Simulation summary

NbNi2 [Immm, #71] by DFT-PBEsol => reflectance at 589 nm 57.42 %, refractive index at 589 nm 4.274, extinction coefficient at 589 nm 3.513, refractive index at 193 nm 0.927, extinction coefficient at 193 nm 2.368
AsAu4K2P [Pc, #7], periodic 2/2 multilayer by PET-OMat-S (machine-learned potential) (remark: doubtful: it relaxed to a cell whose proportions differ from the given one's by over 8%) => energy of formation -0.4 eV/atom